Computed values

* SrIn5 intermetallic (No. 191), (10-10) surface plane, 9.0 Å thick film: BLYP (remark: doubtful: it includes the strain energy of another functional's geometry) surface energy 0.26 J/m²